Relaxed structures from a DFT study of interstitial K at the 90° Shockley partial in Si (Fd-3m)

They can include metastable forms and reference structures, such as a clean host or a free molecule. Learned potentials proposed many of the starting structures, and made any amorphous part.

The defect in the dipole's cell (KSi576, charge +1), relaxed in r2SCAN:
577
Lattice="18.8433 -18.9121 -0.0004 21.0148 18.9121 -0.0003 0 0 15.3992" pbc="T T T"
Si 16.47 -12.977 0.048
Si 23.085 -12.996 0.044
Si 18.684 -12.195 0.04
Si 25.258 -12.167 0.035
Si 11.947 -9.813 0.033
Si 14.185 -9.024 -0.001
Si 9.705 -5.78 0.048
Si 30.828 3.535 0.002
Si 30.744 5.903 0.027
Si 32.987 6.711 0.047
Si 26.255 9.066 0.001
Si 28.493 9.869 0.033
Si 15.172 12.163 0.033
Si 21.753 12.214 0.04
Si 17.345 12.996 0.041
Si 23.968 13.002 0.05
Si 21.014 -16.152 0.104
Si 16.593 -15.337 0.086
Si 7.474 -6.646 0.053
Si 9.694 -3.366 0.069
Si 31.793 -2.952 0.127
Si 5.066 -2.746 0.111
Si 35.407 2.768 0.09
Si 8.649 2.895 0.128
Si 4.346 3.566 0.103
Si 17.25 15.346 0.094
Si 23.87 15.361 0.095
Si 19.424 16.161 0.101
Si 37.964 -0.392 0.188
Si 2.483 0.403 0.197
Si 35.714 0.409 0.242
Si 4.739 -0.391 0.264
Si 9.09 0.618 0.534
Si 31.326 -0.707 0.551
Si 28.881 -0.894 1.38
Si 11.358 0.628 1.423
Si 15.739 -0.394 1.688
Si 22.394 -0.387 1.746
Si 18 0.397 1.749
Si 24.652 0.404 1.689
Si 26.338 -5.979 1.84
Si 26.354 -3.653 1.798
Si 13.147 -3.467 1.823
Si 19.895 -3.538 1.823
Si 28.59 -3.12 1.781
Si 15.447 -2.738 1.817
Si 22.129 -2.737 1.813
Si 18.281 2.745 1.812
Si 24.958 2.75 1.817
Si 11.776 2.908 1.782
Si 27.252 3.501 1.826
Si 13.991 3.593 1.8
Si 20.515 3.553 1.824
Si 14.055 5.93 1.84
Si 21.939 -9.856 1.917
Si 15.314 -9.805 1.931
Si 28.521 -9.805 1.863
Si 24.133 -9.063 1.905
Si 17.543 -9.036 1.918
Si 30.742 -6.802 1.857
Si 17.564 -6.678 1.874
Si 24.136 -6.727 1.863
Si 19.794 -5.895 1.865
Si 13.087 -5.845 1.879
K 29.85 1.53 1.861
Si 20.629 5.911 1.864
Si 27.34 5.879 1.882
Si 16.26 6.702 1.863
Si 22.861 6.705 1.874
Si 9.688 6.792 1.858
Si 16.283 9.045 1.905
Si 22.897 9.068 1.917
Si 11.907 9.796 1.863
Si 18.478 9.853 1.916
Si 25.128 9.854 1.93
Si 17.709 -16.14 2.029
Si 19.903 -15.349 2.022
Si 19.79 -12.995 1.973
Si 13.135 -12.946 1.987
Si 15.358 -12.167 1.971
Si 21.986 -12.206 1.964
Si 10.82 -9.011 1.961
Si 10.828 -6.609 1.962
Si 32.922 -6 1.969
Si 6.316 -5.881 1.984
Si 32.873 -3.671 2.047
Si 6.244 -3.51 2.023
Si 35.002 -2.777 2.032
Si 8.464 -2.646 2.03
Si 5.442 2.767 2.039
Si 34.361 3.615 2.035
Si 7.57 3.658 2.041
Si 7.51 5.988 1.967
Si 29.6 6.652 1.963
Si 29.611 9.054 1.962
Si 18.443 12.207 1.962
Si 25.105 12.224 1.969
Si 20.639 13.004 1.971
Si 20.536 15.36 2.02
Si 22.732 16.154 2.028
Si 1.414 -0.399 2.116
Si 39.022 0.411 2.114
Si 32.183 2.823 2.051
Si 34.68 -0.427 2.189
Si 5.806 0.421 2.213
Si 32.444 0.348 2.347
Si 8.085 -0.31 2.393
Si 12.371 -0.303 3.418
Si 27.884 0.191 3.476
Si 25.627 -0.445 3.623
Si 14.664 0.406 3.588
Si 23.17 -3.555 3.747
Si 16.548 -3.534 3.748
Si 25.387 -2.786 3.729
Si 18.809 -2.749 3.746
Si 12.023 -2.643 3.741
Si 19.073 -0.399 3.681
Si 21.326 0.409 3.683
Si 14.996 2.748 3.716
Si 21.599 2.76 3.745
Si 17.217 3.54 3.74
Si 23.858 3.554 3.749
Si 10.775 3.755 3.733
Si 18.641 -9.838 3.85
Si 25.225 -9.832 3.837
Si 20.854 -9.054 3.839
Si 27.423 -9.06 3.791
Si 14.2 -6.655 3.81
Si 20.873 -6.698 3.797
Si 27.421 -6.741 3.772
Si 29.648 -6.083 3.778
Si 16.454 -5.895 3.795
Si 23.085 -5.907 3.786
Si 29.659 -3.782 3.758
Si 28.287 2.668 3.84
Si 17.324 5.896 3.783
Si 23.968 5.917 3.795
Si 10.782 6.059 3.771
Si 13.001 6.733 3.769
Si 19.538 6.701 3.794
Si 26.221 6.689 3.81
Si 13.005 9.052 3.79
Si 19.571 9.059 3.836
Si 15.201 9.827 3.837
Si 21.785 9.854 3.847
Si 16.471 -12.977 3.905
Si 23.086 -12.994 3.896
Si 18.684 -12.196 3.894
Si 25.259 -12.164 3.887
Si 11.938 -9.827 3.886
Si 14.179 -9.033 3.852
Si 7.474 -6.645 3.904
Si 9.705 -5.78 3.899
Si 9.694 -3.366 3.919
Si 30.73 5.844 3.908
Si 32.97 6.69 3.91
Si 26.254 9.069 3.852
Si 28.493 9.87 3.886
Si 15.173 12.16 3.89
Si 21.753 12.214 3.891
Si 17.344 12.998 3.894
Si 23.968 13.002 3.9
Si 23.87 15.361 3.945
Si 21.014 -16.151 3.957
Si 16.6 -15.336 3.96
Si 31.771 -2.867 3.955
Si 5.066 -2.746 3.961
Si 37.956 -0.392 4.047
Si 2.483 0.404 4.048
Si 35.416 2.769 3.991
Si 8.649 2.895 3.978
Si 30.771 3.445 3.969
Si 4.346 3.567 3.954
Si 17.248 15.35 3.955
Si 19.423 16.162 3.955
Si 4.739 -0.391 4.114
Si 35.7 0.406 4.112
Si 31.342 -0.573 4.345
Si 9.089 0.618 4.384
Si 29.057 -0.633 5.275
Si 11.358 0.628 5.273
Si 15.738 -0.395 5.537
Si 28.649 -2.916 5.644
Si 22.374 -0.391 5.615
Si 17.998 0.396 5.6
Si 24.621 0.402 5.574
Si 11.776 2.908 5.632
Si 13.99 3.593 5.649
Si 28.522 -9.804 5.714
Si 30.743 -6.805 5.714
Si 17.556 -6.689 5.726
Si 24.161 -6.699 5.715
Si 19.787 -5.902 5.717
Si 26.369 -5.934 5.694
Si 13.085 -5.848 5.73
Si 26.429 -3.596 5.658
Si 13.146 -3.469 5.674
Si 19.887 -3.543 5.677
Si 15.446 -2.739 5.667
Si 22.12 -2.742 5.669
Si 18.28 2.744 5.662
Si 24.929 2.749 5.681
Si 27.212 3.516 5.746
Si 20.515 3.552 5.675
Si 14.055 5.93 5.69
Si 20.629 5.911 5.714
Si 27.331 5.892 5.738
Si 16.26 6.701 5.713
Si 22.861 6.705 5.725
Si 9.689 6.793 5.708
Si 11.908 9.794 5.715
Si 13.104 -13.003 5.839
Si 19.795 -12.99 5.825
Si 15.331 -12.199 5.823
Si 21.991 -12.198 5.815
Si 15.299 -9.829 5.782
Si 21.95 -9.845 5.768
Si 17.53 -9.05 5.769
Si 10.816 -9.014 5.813
Si 24.146 -9.042 5.757
Si 10.827 -6.611 5.812
Si 32.913 -5.975 5.809
Si 6.316 -5.88 5.835
Si 7.511 5.988 5.818
Si 29.594 6.65 5.821
Si 16.283 9.044 5.756
Si 22.897 9.068 5.767
Si 29.608 9.052 5.814
Si 18.477 9.854 5.766
Si 25.127 9.855 5.781
Si 18.442 12.208 5.813
Si 25.105 12.225 5.82
Si 20.638 13.005 5.821
Si 17.72 -16.138 5.891
Si 19.912 -15.345 5.878
Si 32.848 -3.638 5.876
Si 6.243 -3.509 5.873
Si 34.983 -2.756 5.882
Si 8.464 -2.646 5.88
Si 31.985 2.674 5.904
Si 5.442 2.768 5.889
Si 34.205 3.539 5.882
Si 7.571 3.658 5.891
Si 20.535 15.361 5.872
Si 22.731 16.154 5.878
Si 1.414 -0.399 5.967
Si 39.023 0.413 5.967
Si 34.618 -0.408 6.055
Si 5.806 0.422 6.063
Si 8.085 -0.31 6.244
Si 32.334 0.327 6.232
Si 12.371 -0.304 7.267
Si 28.037 0.311 7.267
Si 25.741 -0.401 7.445
Si 14.664 0.404 7.437
Si 19.063 -0.4 7.537
Si 21.311 0.409 7.543
Si 27.425 -9.056 7.641
Si 20.882 -6.691 7.645
Si 27.425 -6.737 7.622
Si 29.645 -6.064 7.622
Si 16.45 -5.9 7.646
Si 23.097 -5.89 7.635
Si 29.654 -3.76 7.591
Si 16.545 -3.538 7.6
Si 23.195 -3.534 7.593
Si 18.804 -2.751 7.598
Si 25.418 -2.744 7.57
Si 12.022 -2.644 7.59
Si 14.995 2.746 7.565
Si 28.398 2.652 7.603
Si 21.588 2.76 7.601
Si 17.216 3.539 7.59
Si 23.845 3.554 7.612
Si 10.776 3.756 7.583
Si 17.324 5.895 7.632
Si 23.964 5.917 7.647
Si 10.783 6.06 7.621
Si 13.002 6.733 7.62
Si 19.537 6.702 7.643
Si 13.006 9.052 7.641
Si 23.089 -12.992 7.746
Si 18.679 -12.198 7.743
Si 25.26 -12.161 7.736
Si 11.932 -9.84 7.735
Si 18.641 -9.839 7.698
Si 25.228 -9.828 7.686
Si 14.171 -9.042 7.702
Si 20.856 -9.048 7.687
Si 14.196 -6.662 7.659
Si 9.704 -5.781 7.749
Si 26.217 6.692 7.668
Si 19.571 9.06 7.685
Si 26.252 9.071 7.704
Si 15.199 9.838 7.681
Si 21.784 9.855 7.696
Si 28.492 9.87 7.737
Si 15.167 12.174 7.729
Si 21.753 12.215 7.74
Si 17.34 13.004 7.741
Si 23.966 13.004 7.749
Si 21.02 -16.15 7.809
Si 16.569 -15.343 7.799
Si 16.464 -12.983 7.753
Si 7.473 -6.645 7.755
Si 9.694 -3.367 7.769
Si 31.775 -2.884 7.822
Si 5.065 -2.744 7.81
Si 35.373 2.763 7.817
Si 8.65 2.896 7.827
Si 30.729 3.392 7.776
Si 4.35 3.568 7.805
Si 30.721 5.808 7.75
Si 32.954 6.673 7.755
Si 17.239 15.357 7.798
Si 23.869 15.363 7.795
Si 19.416 16.164 7.802
Si 37.945 -0.391 7.894
Si 2.482 0.404 7.899
Si 4.739 -0.39 7.964
Si 35.687 0.405 7.958
Si 31.327 -0.606 8.225
Si 9.09 0.618 8.233
Si 29.057 -0.621 9.119
Si 11.358 0.628 9.122
Si 15.734 -0.396 9.389
Si 24.667 0.404 9.393
Si 26.369 -5.929 9.54
Si 26.429 -3.59 9.501
Si 13.144 -3.47 9.523
Si 19.896 -3.541 9.525
Si 28.644 -2.904 9.482
Si 15.443 -2.74 9.517
Si 22.132 -2.737 9.514
Si 22.404 -0.387 9.451
Si 17.992 0.396 9.454
Si 18.274 2.745 9.513
Si 24.965 2.75 9.518
Si 11.777 2.908 9.481
Si 27.268 3.487 9.524
Si 13.991 3.591 9.498
Si 20.505 3.554 9.526
Si 14.057 5.927 9.537
Si 15.297 -9.833 9.63
Si 21.95 -9.844 9.617
Si 28.524 -9.803 9.562
Si 17.529 -9.051 9.617
Si 24.145 -9.04 9.605
Si 30.741 -6.796 9.557
Si 17.558 -6.689 9.574
Si 24.164 -6.696 9.564
Si 19.791 -5.9 9.565
Si 13.083 -5.85 9.579
Si 20.626 5.913 9.565
Si 27.339 5.87 9.579
Si 16.26 6.703 9.56
Si 22.858 6.708 9.575
Si 9.69 6.794 9.558
Si 16.283 9.047 9.6
Si 22.895 9.07 9.617
Si 11.907 9.8 9.562
Si 18.477 9.856 9.614
Si 25.124 9.86 9.63
Si 17.707 -16.139 9.728
Si 19.903 -15.346 9.722
Si 13.097 -13.01 9.684
Si 19.793 -12.991 9.672
Si 15.324 -12.203 9.67
Si 21.99 -12.198 9.663
Si 10.815 -9.017 9.66
Si 10.826 -6.614 9.661
Si 32.916 -5.982 9.662
Si 6.315 -5.876 9.682
Si 32.857 -3.65 9.734
Si 6.243 -3.507 9.721
Si 34.985 -2.756 9.735
Si 8.464 -2.645 9.729
Si 31.962 2.664 9.73
Si 5.446 2.768 9.739
Si 34.186 3.53 9.723
Si 7.574 3.659 9.741
Si 7.512 5.99 9.667
Si 29.597 6.639 9.661
Si 29.61 9.044 9.66
Si 18.44 12.211 9.66
Si 25.103 12.228 9.669
Si 20.637 13.006 9.67
Si 20.531 15.362 9.719
Si 22.729 16.154 9.727
Si 1.409 -0.398 9.816
Si 39.014 0.411 9.814
Si 34.618 -0.409 9.906
Si 5.808 0.422 9.912
Si 8.086 -0.31 10.093
Si 32.337 0.324 10.084
Si 12.369 -0.303 11.117
Si 28.039 0.31 11.112
Si 25.744 -0.399 11.29
Si 14.661 0.406 11.288
Si 29.65 -3.756 11.43
Si 16.547 -3.537 11.447
Si 23.199 -3.532 11.442
Si 18.808 -2.75 11.444
Si 25.421 -2.743 11.418
Si 12.022 -2.643 11.44
Si 19.073 -0.399 11.38
Si 21.327 0.41 11.38
Si 14.994 2.747 11.417
Si 28.402 2.653 11.428
Si 21.595 2.761 11.442
Si 17.213 3.542 11.441
Si 23.853 3.554 11.44
Si 10.776 3.754 11.433
Si 18.642 -9.838 11.546
Si 25.228 -9.828 11.534
Si 27.425 -9.055 11.488
Si 14.172 -9.041 11.55
Si 20.856 -9.048 11.536
Si 14.198 -6.661 11.508
Si 20.884 -6.69 11.494
Si 27.425 -6.735 11.468
Si 29.644 -6.062 11.467
Si 16.452 -5.899 11.493
Si 23.098 -5.888 11.483
Si 17.323 5.898 11.482
Si 23.967 5.917 11.493
Si 10.783 6.058 11.47
Si 13.003 6.729 11.466
Si 19.536 6.703 11.494
Si 26.219 6.694 11.501
Si 13.008 9.046 11.483
Si 19.57 9.06 11.534
Si 26.252 9.072 11.547
Si 15.202 9.829 11.53
Si 21.784 9.855 11.547
Si 16.57 -15.343 11.641
Si 16.465 -12.984 11.598
Si 23.088 -12.992 11.594
Si 18.679 -12.198 11.59
Si 25.26 -12.161 11.585
Si 11.933 -9.839 11.583
Si 7.472 -6.641 11.6
Si 9.705 -5.779 11.597
Si 9.694 -3.365 11.618
Si 30.732 3.388 11.615
Si 30.724 5.807 11.594
Si 32.955 6.674 11.601
Si 28.49 9.877 11.577
Si 15.173 12.162 11.577
Si 21.753 12.215 11.589
Si 17.342 13.003 11.592
Si 23.967 13.003 11.6
Si 17.242 15.356 11.649
Si 23.87 15.362 11.644
Si 21.018 -16.15 11.652
Si 31.774 -2.888 11.672
Si 5.066 -2.745 11.66
Si 37.943 -0.392 11.747
Si 2.485 0.405 11.744
Si 35.376 2.761 11.654
Si 8.65 2.895 11.678
Si 4.349 3.568 11.651
Si 19.418 16.163 11.653
Si 4.74 -0.391 11.812
Si 35.683 0.403 11.811
Si 31.332 -0.609 12.076
Si 9.09 0.617 12.084
Si 29.059 -0.629 12.961
Si 11.358 0.628 12.973
Si 15.738 -0.394 13.236
Si 24.66 0.404 13.235
Si 26.429 -3.595 13.349
Si 28.645 -2.913 13.33
Si 22.4 -0.387 13.298
Si 17.998 0.397 13.298
Si 11.776 2.908 13.332
Si 27.228 3.516 13.309
Si 13.99 3.593 13.35
Si 28.522 -9.807 13.409
Si 30.746 -6.815 13.392
Si 17.559 -6.687 13.423
Si 24.162 -6.698 13.412
Si 19.791 -5.899 13.413
Si 26.368 -5.933 13.388
Si 13.086 -5.845 13.427
Si 13.146 -3.467 13.372
Si 19.894 -3.541 13.372
Si 15.446 -2.738 13.365
Si 22.128 -2.737 13.36
Si 18.28 2.746 13.361
Si 24.943 2.751 13.359
Si 20.515 3.553 13.372
Si 14.055 5.93 13.389
Si 20.629 5.912 13.413
Si 27.335 5.893 13.421
Si 16.259 6.702 13.412
Si 22.861 6.705 13.424
Si 9.688 6.79 13.406
Si 11.91 9.786 13.404
Si 13.104 -13.006 13.528
Si 19.794 -12.99 13.52
Si 15.331 -12.2 13.516
Si 21.991 -12.198 13.512
Si 15.3 -9.829 13.478
Si 21.949 -9.844 13.465
Si 10.819 -9.009 13.507
Si 17.531 -9.049 13.465
Si 24.145 -9.042 13.454
Si 10.828 -6.608 13.509
Si 32.92 -5.998 13.508
Si 6.316 -5.88 13.533
Si 7.51 5.987 13.515
Si 29.594 6.668 13.489
Si 16.283 9.045 13.453
Si 22.897 9.068 13.467
Si 29.608 9.064 13.501
Si 18.478 9.854 13.464
Si 25.127 9.854 13.479
Si 18.443 12.207 13.509
Si 25.105 12.224 13.519
Si 20.639 13.004 13.52
Si 17.717 -16.138 13.568
Si 19.909 -15.345 13.567
Si 32.865 -3.668 13.572
Si 6.243 -3.509 13.572
Si 34.988 -2.759 13.587
Si 8.464 -2.646 13.58
Si 31.99 2.656 13.557
Si 5.442 2.767 13.588
Si 34.206 3.532 13.562
Si 7.571 3.657 13.59
Si 20.536 15.36 13.568
Si 22.732 16.154 13.576
Si 1.417 -0.399 13.662
Si 39.027 0.414 13.657
Si 34.612 -0.412 13.762
Si 5.806 0.421 13.762
Si 8.085 -0.31 13.943
Si 32.316 0.301 13.959
Si 28.028 0.31 14.943
Si 12.372 -0.303 14.967
Si 25.733 -0.397 15.137
Si 14.665 0.406 15.137
Si 19.072 -0.397 15.228
Si 21.324 0.41 15.227
Si 28.364 2.741 15.201
Si 27.421 -9.065 15.337
Si 20.88 -6.69 15.342
Si 27.418 -6.748 15.316
Si 29.649 -6.104 15.304
Si 16.457 -5.892 15.343
Si 23.094 -5.893 15.331
Si 29.66 -3.807 15.257
Si 16.55 -3.532 15.296
Si 23.19 -3.535 15.288
Si 18.81 -2.747 15.293
Si 25.411 -2.747 15.259
Si 12.023 -2.643 15.289
Si 14.996 2.748 15.266
Si 21.598 2.761 15.293
Si 17.217 3.54 15.29
Si 23.858 3.552 15.297
Si 10.774 3.755 15.283
Si 17.324 5.896 15.332
Si 23.968 5.915 15.344
Si 10.782 6.059 15.32
Si 13.001 6.733 15.319
Si 19.538 6.701 15.343
Si 13.005 9.052 15.338
Si 18.643 -9.835 15.395
Si 25.224 -9.835 15.383
Si 20.857 -9.048 15.384
Si 14.203 -6.649 15.357
Si 26.222 6.685 15.359
Si 19.571 9.059 15.385
Si 15.2 9.829 15.383
Si 21.785 9.854 15.397
